GGA-PBEsol gives cubic Cs₂NaCdF₆ in Fm-3m ((001) in-plane biaxial strain of +3.6%) a lowest optical phonon at the zone centre (negative if imaginary) of 54.04 cm⁻¹.
PET-OMAD-S (machine-learned potential) gives trigonal PbCdSnSe₃ in P3m1 a lowest optical phonon at the zone centre (negative if imaginary) of 51.80 cm⁻¹.
r²SCAN gives SrPb2F6 in Immm a lowest optical phonon at the zone centre (negative if imaginary) of 53.91 cm⁻¹, a mean electronic relative permittivity of 2.830 and a long-wavelength refractive index (mean over directions) of 1.682.
GGA-PBEsol gives rhombohedral Ti₃Mg₂ in R-3m ((0001) in-plane biaxial strain of -0.8%) a density of states within about 0.2 eV of the Fermi level of 1.275 states/eV per atom, a spin polarisation near the Fermi level of -0.52 %, a largest spin moment on one atom of 0.769 μB, an energy relative to the unstrained cell of 1.095 meV/atom and a mean in-plane stress, positive in tension of -1.246 GPa.